First-principles data

ordered In0.75Ga0.25Se0.625S0.375 (space group Pm), -1.6% biaxial strain parallel to (001)
functional: HSE06@PBE
computed band-gap energy: 1.57 eV